First-principles data

Pt<sub>4</sub>Ni<sub>4</sub>Ga (space group I4/mmm, No. 139); PBEsol; lattice constant a 7.834 Å; lattice constant c 3.760 Å; density 15.62 g/cm³; mean distance to the nearest neighbour 2.540 Å; shortest distance between two atoms 2.513 Å
La<sub>2</sub>Pd<sub>4</sub>InAl (space group P-3m1, No. 164), (10-10) slab, 3.9 Å film; WC; density of states within about 0.2 eV of the Fermi level 0.778 states/eV per atom
MgAl2Se4 (space group I-42m); PBEsol; formation energy -0.9 eV/atom
TiV<sub>3</sub>C<sub>2</sub>As<sub>2</sub> (space group Cm, No. 8); PET-OMat-S (machine-learned potential); volume 12 Å³/atom
Ba2Cu2Cd2S5 (space group C2/m), (100) surface, 13.2 Å film; BEEF-vdW; electron affinity 2.9 eV
Hf<sub>3</sub>Te (space group P1, No. 1), P replacing Te (PTe), 1 in 8; PBEsol; density of states within about 0.4 eV of the Fermi level 0.684 states/eV per atom
SrRu2GeAs (space group I4mm), neutral As vacancy, 25-atom cell, from the pure elements; r²SCAN+SOC (remark: doubtful: it includes the strain energy of another functional's geometry); formation energy 4.7 eV
SrGeF, (11-20)-oriented slab, about 8 Å thick (on the ordered crystal's own axes), with Si for the outermost Ge; HSE06 (remark: doubtful); computed smallest direct gap 0.813 eV
BaSn2Ge (space group I-42m); HSEsol; volume 28 Å³/atom
BaPt<sub>2</sub>Ga<sub>2</sub> (space group P4/nmm, No. 129), (100) slab, 4.4 Å film; HSE06 (remark: doubtful); work function 3.1 eV
Sn2GeSiO8 (space group Imm2), neutral O interstitial, 36-atom cell; r²SCAN+D3(BJ)-ATM; computed widest gap near the Fermi level 2.907 eV; computed gap between filled and empty levels 2.907 eV
HfTi<sub>5</sub>N<sub>6</sub> (space group P4/mmm, No. 123), neutral antisite Ti on the Hf sublattice (TiHf), 48-atom cell; r2SCAN; density of states within about 0.4 eV of the Fermi level 0.417 states/eV per atom